Computed values

Task: estimate the r2SCAN+rVV10 shifted to the HSE06 gap result for triclinic C₁₆H₁₈ClN₃O₂ (space group P-1).
Answer: long-wavelength limit of the optical refractive index n∞ 1.82, electronic dielectric constant 3.33, real refractive index (589 nm) 1.90, long-wavelength Δn 0.484, birefringence (λ = 589 nm) 0.593 and Abbe's number 13

Q: What does r²SCAN give for Y3AuZn2 (space group P4/mmm)?
A: The real part of the dielectric function at 633 nm is 0.36 and the imaginary part of the dielectric function at 633 nm is 15.